Simulation summary

| Compound | Space group | Case | Method | Remark | Result |
|---|---|---|---|---|---|
| interstitial O near the interface of amorphous HfO2 on amorphous In3GaZn2O8 | - | 5.1 Å into the amorphous HfO2 from interface 1, bonded to 3 Hf + 1 O at charge +2, bonded to 3 Hf at charge -2, Fermi level at the VBM of amorphous In3GaZn2O8, against O2 molecules | HISS | one site in one model; the defect moves or rebonds away from this site; not checked against measurements | defect formation energy in charge state +2 0.45 eV; defect formation energy in charge state 0 0.65 eV |
| amorphous Ga-Zn oxide (Ga:Zn = 2:1) | - | O atom (bonded to 2 Ga and 2 Zn at 1.92 to 2.09 Å), defect-free, quenched sample 5 | LAK on r2SCAN geometries | such values missed their lab check; a learned potential made the glass | oxygen-17 quadrupolar coupling C_Q -2.46 MHz |
| GaAs (gallium(III) arsenide) | F-43m | B_Ga at the As core of the 30° Shockley partial dislocation, Burgers vector 1/6⟨112⟩, line along ⟨110⟩, glide plane (111), core structure: glide set, with its core atoms paired along the line, one defect per 16.0 Å of line | r2SCAN | - | shortest interatomic distance from B in the bulk crystal (charge state 0) 2.17 Å; net charge on the boron atom from Löwdin population analysis, for the bulk defect with total charge 0 -0.37 e; relaxation volume in the bulk, charge state 0 -21.4 Å3 |
| commensurately strained Al0.25Ga0.75N on (0001) GaN | - | Ga atom (bonded to 3 N at 1.96 to 2.00 Å; 1.9 Å from the defect's centre; 6.1 Å into the Al0.25Ga0.75N from the interface at the N face (000-1) of GaN) at an N vacancy (charge 0; spin moment 1 μB; 6.1 Å into the Al0.25Ga0.75N from the interface at the Ga face (0001) of GaN) in a stack | r2SCAN ΔSCF on HSE06 geometries | atoms' shifts narrowly missed their lab check; one small model of the interface; the alloy is an ordered stand-in; the mean of any spin-split line; includes this model's interface dipole | Ga 2p XPS chemical shift relative to the average binding energy inside defect-free GaN -0.22 eV |
| InP (indium(III) phosphide) | F-43m | ordered alloy formed by replacing 1 out of every 8 P atoms with As, F-43m In8P7As simulation cell, zero net charge | r2SCAN | - | average lattice constant a (per host unit cell) 5.931 Å |
| V2AlC (vanadium aluminum carbide) | P63/mmc | Cr interstitial migration | r2SCAN | - | magnetic moment of Cr in the lowest-energy state 1.33 Bohr magnetons; ground-state relaxation volume 13.8 Å3; minimum Cr-Al distance in the ground state 2.19 Å; minimum Cr-V distance in the ground state 2.46 Å |
| rhombohedral perovskite lanthanum aluminum oxide | - | complex of a N dopant on an O site and an Al vacancy, charge +2, C1 symmetry, local vibrational mode: the 3rd highest of 3 found about its light atoms | RPBE at r2SCAN's lattice | its lab check passed, but had no case like this | harmonic vibrational frequency 792 cm^-1 |
| the reaction SiI4* → SiI3* + I* on Ni/Si-terminated NiSi(010) (axes b < a < c) | - | - | harmonic transition-state theory on rev-vdW-DF2 | this method missed its lab check on barriers; an adsorbate has partly split; it probably has a faster way to split; an earlier saddle may be higher; a reactant or product has no intact minimum | log10 of the reverse rate coefficient in s⁻¹ per surface site at 300 °C, for unit coverages of the reacting species 10.0 |
| twofold-coordinated O with a dangling bond (bonded to two Hf) near the a-HfO2/monolayer-MoS2 interface | - | 1.2 Å into the amorphous HfO2 from interface 1, total charge 0, reaction: O-H → bare O + H on a nearby anion | r2SCAN+rVV10 + transition-state theory with a kT/h prefactor | one path at one site in one model; not checked against measurements | common logarithm of the forward rate coefficient in s⁻¹, with zero-point correction, at 125 °C 4.5; common logarithm of the forward rate coefficient in s⁻¹, with zero-point correction, at 400 °C 8.1 |
| an extra O atom in amorphous Ni55W45 | - | in one cell, at the highest saddle of the easiest endless path, with nearby atoms W 1.99, W 2.00, W 2.03, Ni 2.28, W 2.39 Å away, without zero-point energy | PBEsol on rescaled r2SCAN geometries | not checked against measurements; for H in metallic glasses such barriers are mostly above the measured ones; a learned potential made the glass | activation energy for permeation per atom relative to triplet O2 gas -0.62 eV; activation energy for diffusion 1.78 eV |
| Dy2O3 | Ia-3 | P on O's site | DD-RSH-CAM | an unsure finite-size correction; the host's gap may be too wide; this method missed its lab check; 4f levels left out | ε(5+/7+) − E_v 2.15 eV; E_c − ε(5+/7+) 4.57 eV |
| lone Pt adatom on biaxially stretched single-layer MoS2 (1.5% tensile strain) | - | - | rev-vdW-DF2 | the same calculation in r2SCAN+rVV10 missed its lab check on barriers | surface migration energy by the hopping mechanism, easiest direction 0.629 eV |
| a-In–Ga–Zn–O with cation ratio In:Ga:Zn = 10:1:1 | - | O atom (bonded to 3 In; 3.49 Å from the defect) at an O vacancy (charge 0; the missing O was bonded to 4 In; nearest metals In at 1.5 Å, In at 1.9 Å, In at 2.4 Å, In at 2.6 Å and In at 3.7 Å) | r2SCAN | not checked against measurements; a learned potential made the glass; includes a lasting rearrangement of the glass; with the core hole its sign may differ | O 1s XPS binding energy shift (initial-state approximation) referenced to the mean of all O sites in the defect-free film 0.14 eV; O 1s binding energy shift without final-state effects, relative to the same atom in the absence of the defect -0.02 eV |
| amorphous AlF3 | - | ligand transfer F* + Hacac → acac* + HF, which hands acac to a top Al atom (originally bonded to 5 F), cell area 1.39 nm² | r2SCAN+rVV10 | one site of one small amorphous model | ZPE(TS) − ZPE(adsorbed state) -0.08 eV; ZPE correction to the transition-state energy (vs. separated reactants) -0.05 eV; zero-point correction to the adsorption energy before reaction 0.04 eV |
| bilayer of PtSSe (Se-Pt-S from the bottom) on H-MoTe2 in AbA CbA stacking | - | anion positions in capital letters, lowest plane first, strained to remove the lattice mismatch | rev-vdW-DF2 | not checked against measurements | VB edge position relative to E_vac on the upper side -6.037 eV; conduction band edge with respect to the vacuum level above the slab -5.059 eV |
| interstitial O near the interface of SiO2 on Si0.75Ge0.25(001) strained to Si | - | located 1.9 Å inside the amorphous SiO2 layer from interface 1, coordinated by 1 Ge + 2 Si at charge +1 and by 2 Si at charge -2 | TASK | one site in one model; one charge is only metastable; not converged with the cell's size; the same calculation in HSE06 missed its lab check | Fermi level position above the Si0.75Ge0.25 VBM where the stable charge state changes between 0 and -2 1.45 eV; Fermi level position above the Si0.75Ge0.25 VBM where the stable charge state changes between -1 and -2 1.03 eV |
| aqueous cleavage of the Si-C bond of Si(OH)2F-CH2SiH3 (a cluster model of SiC or SiCO) by HF with H3O⁺ | - | microsolvated by 3 additional H2O, c(preassociated etchant) = 1 mol/L, associative path | PBE0-D3(BJ)/SMD//B3LYP-D4 | this method missed its lab check; the change with temperature is unreliable | log10(k_Eyring/s⁻¹) per bond at 80 °C with 1 mol/L pre-associated etchant -11.3 |
| short-circuited Pt(111)/Hf0.5Zr0.5O2(111)/Pt(111) capacitor with the film in the ferroelectric Pca2_1 phase | - | 6 cation planes thick, ordered alloy, fcc Pt strained to fit the film, abrupt single-domain model, polarization counted from cubic fluorite, with 1 O added for each outermost cation at its top interface, polarized toward the top interface, at the interface that the polarization points toward | r2SCAN+rVV10 | not checked against measurements; an electrode reconstructed | distance between the film's outermost cation plane and the first electrode plane 3.48 Å; buckling of the first electrode layer 1.22 Å; Q_Bader/A of the electrode's nearer half 5.66 e/nm²; ⟨q_Bader⟩ of the film's outermost O atoms -1.08 e; greatest out-of-plane protrusion of the film's O atoms past its interfacial cation layer 2.34 Å |
| α-quartz silicon dioxide | - | complex of a Ga dopant on a Si site and a Mg dopant on a Si site, charge 0, spin 1/2, about C1 symmetry, nucleus: Ga with 4 O at 1.74 to 2.21 Å, part of the defect, 3.55 Å from the atom with the most spin | HSE06 | - | C_Q(⁶⁹Ga) 72.6 MHz; η_Q 0.24; Voronoi atomic spin population ρ 0.000 electrons |
| amorphous ternary oxide containing gallium and zinc in a mole ratio of 5 to 1 | - | Zn atom (bonded to 4 O at 1.93 to 2.06 Å), quenched structure 5, no defects | r2SCAN with semicore states | such values missed their lab check; a learned potential made the glass | nuclear quadrupole coupling constant C_Q of ⁶⁷Zn 25.6 MHz |
| bare β-Si3N4(0001) | - | C atom (bonded to 3 H and N; one of 8 alike) of intact adsorbed Zr(NMe2)4, coverage 0.67 per nm² | r2SCAN on r2SCAN+rVV10 geometries | the surface is metastable, as it has a lower form; partly dissociated, with a bond stretched by over 18% | initial-state Bader charge of C (no core hole) 0.44 e; final-state Bader charge of C, including the core-hole charge -0.74 e; adsorbate's uptake of Bader electrons in response to core ionisation (overstates the charge transfer) 0.23; range of initial-state C 1s core-level shifts among like atoms (max − min) 0.63 eV |
| Ge(100)-(2×1), with one OH and one H on each dimer, and every OH on the same side of the row | - | band of the O-H stretch of weakly hydrogen-bonded OH bonded to Ge (2 modes per cell) at the reacting site after the step O-H* + SiMe3(NMe2) → O-SiMe3* + HNMe2, 1.3 nm² cell | rev-vdW-DF2 | not checked against measurements; the product may have lower forms | per-cell infrared absorption intensity for light polarized normal to the surface 18 km/mol |
| reactant-complex minimum on the gas-phase potential energy surface for the protolysis ZrCl4 + CH3CH(CH3)OH → Zr(CH3CH(CH3)O)Cl3 + HCl | - | singlet spin state | PW6B95-D3(BJ)//ωB97X-D3(BJ) | not checked against measurements | enthalpy relative to the separated reactants at 298 K -83.2 kJ mol⁻¹ |
| Ga vacancy containing 3 extra H near the interface of an amorphous SiO2 film on amorphous InGaZnO4 | - | 2.6 Å deep in a-InGaZnO4, measured from interface 1 | HISS | one site in one model; the glass itself may hold the carrier; the passivant doesn't stay bonded at the defect; includes a wider rearrangement of the stack; an unsure charge correction; the same calculation in HSE06 missed its lab check | +6/+5 CTL referenced to the VBM of amorphous InGaZnO4 0.48 eV |